Computed values

transition-state theory on HSE06-D3(BJ)//r2SCAN+rVV10 (no better than guessing on published processes) gives the initial uptake of (1,3-cyclohexadiene)(p-cymene)ruthenium with no inhibitor on Cu2O(100) with 5.6 bridging OH per nm² (a model of copper's native oxide) versus amorphous SiO2 with 4.1 OH per nm² (precursor at 10 Pa) (remark: r2SCAN+rVV10 missed its lab check on sticking probabilities; first steps on ideal surfaces, not a film's selectivity; one patch of a glass that a learned potential made; the limits are for a further step that takes 1 s or no time; the slab has a lower form; this approach missed its lab check on selectivity; uptake on SiO2 may be too low; uptake on oxidised Cu may be too low) a lower limit of log10 of the uptake rate on oxidised Cu over that on SiO₂ at 150 °C of -16.3, a lower limit of log10 of the uptake rate on oxidised Cu over that on SiO₂ at 250 °C of -15.8, a lower limit of log10 of the uptake rate on oxidised Cu over that on SiO₂ at 350 °C of -14.5, an upper bound of the log10 uptake-rate ratio of oxidised Cu to SiO₂ at 150 °C of 8.2, an upper bound of the log10 uptake-rate ratio of oxidised Cu to SiO₂ at 250 °C of 0.4 and an upper bound of the log10 uptake-rate ratio of oxidised Cu to SiO₂ at 350 °C of 2.4.